First-principles data

- α-cristobalite SiO₂(101) with 4.9 Q³ silanols/nm², surface O atom (bonded to Si, and to Si of the adsorbate; 0.1 Å above the adsorbate-free surface's top heavy atom) beside the adsorbed product of the step O-SiH(NMe2)2* + NH3 → O-SiH(NH2)(NMe2)* + HNMe2 (earlier: SiH(NMe2)3 binds at O-H and loses NMe2 as HNMe2), adsorbed at an areal density of 0.61/nm²: r²SCAN on r²SCAN+rVV10 geometries (remark: the product may have lower forms) ground-state partial charge on O from Bader analysis -1.63 e, q_Bader(O) with the core hole (hole charge included) -0.91 e